Simulation summary

harmonic transition-state theory on optB88-vdW//rev-vdW-DF2 predicts that the reaction MoH2Cp2* → MoHCp2* + H* on Mo(110) precovered with 10.3 CO per nm² (1.75 nm² cell) (remark: the same calculation in rev-vdW-DF2 missed its lab check on clean surfaces' barriers; an adsorbate's ring lies on the surface, and has nearly left its metal; an adsorbed state may be short-lived; may be too fast, as any rise to the separated fragments isn't counted) has a decadic logarithm of the forward rate coefficient in s⁻¹ at 200 °C of 4.4, a decadic logarithm of the forward rate coefficient in s⁻¹ at 300 °C of 5.8 and a decadic logarithm of the forward rate coefficient in s⁻¹ at 400 °C of 6.8.